Computed values

Within DFT (r2SCAN), the Zn3Hf–amorphous Al2O3 interface (remark: a learned potential made the glass) is found to have a work function of the parted electrode of 3.989 eV and a unrelaxed work of separation of 1.239 J/m². Within r2SCAN+rVV10, fcc Al(111) with a WC-type MoP(10-11) overlayer is found to have a work of separation of 3.10 J/m², a shortest distance across of 2.48 Å and a contact potential of 0.21 eV.